DFT results

transition-state theory on HSE06-D3(BJ)//r²SCAN+rVV10 run on model SiOCH: methylated a-SiO2, 2.8 Si-CH3 nm⁻², 1.4 OH nm⁻², reaction O-H* + Ir(acac)3 → O-Ir(acac)2* + Hacac (Ir(acac)3 = tris(acetylacetonato)iridium) at a full inhibitor layer of (dimethylamino)trimethylsilane (bound by SiMe3(NMe2) + H* → SiC3H9* + C2H7N; 0.7 per nm²), 1.45 nm² supercell, gas pressure 10 Pa (remark: not checked against measurements; one patch of a glass that a learned potential made; the slab may have a lower form; with estimated vibrations) finished: log10 of the rate constant of desorption of the gaseous product in s⁻¹ (250 °C) = 3.6, log10 of the reaction probability per collision (250 °C) = -24.2
transition-state theory on r²SCAN+rVV10 run on amorphous HfO2 surface bearing 6.7 OH groups per nm², reaction O-H* + HfCl4 → O-HfCl3* + HCl at a full inhibitor layer of trichloro(propyl)silane (bound by Si(nPr)Cl3 + H* → SiC3H7Cl2* + HCl; 2.5 per nm²), less one molecule per cell,, 1.19 nm² supercell, gas pressure 10 Pa (remark: not checked against measurements; one patch of a glass that a learned potential made; with estimated vibrations) finished: log10 of the rate constant of desorption of the gaseous product in s⁻¹ (250 °C) = 12.4, log10 of the reaction probability per collision (250 °C) = 0.0